DFT results

Ga5SbN4As2 [P3m1, #156] / PET-MAD-S 1.6 (machine-learned potential) / lowest optical-branch frequency at the BZ center (negative for an imaginary mode) 23.82 cm⁻¹
cubic LaAlO3 [Pm-3m, #221], biaxially strained by -2% in the (111) plane / DFT (r2SCAN) / lowest optical-branch frequency at the BZ center (negative for an imaginary mode) 157.0 cm⁻¹
BeZnS2 [R3m, #160], biaxially strained by +3% in the (0001) plane / DFT (PBEsol) / lowest optical-branch frequency at the BZ center (negative for an imaginary mode) 111.0 cm⁻¹ / mean electronic dielectric constant ε∞ 5.690 / n_avg (long-wavelength limit, mean over directions) 2.385 / birefringence Δn (ne − no) -0.013
LiCu2SbI6 [P4/m, #83] / PBE+D3(BJ) / lowest optical-branch frequency at the BZ center (negative for an imaginary mode) -97.07 cm⁻¹